crystal, space group, case, theory, remark, result
triclinic CaNiP₂O₇(100) surface, "P-1, triclinic", "O-terminated, with O and O beneath", r²SCAN+U, -, surface LUMO depth below the bulk conduction band minimum 0.35 eV; mean in-plane tensile surface stress 1.4 N/m
2H-gallium monophosphide, -, "gallium interstitial (Gaᵢ), at the defect's most favorable μ limit", r²SCAN with HSE06 band edges, further charges may be stable, E_form (E_F at midgap) 2.93 eV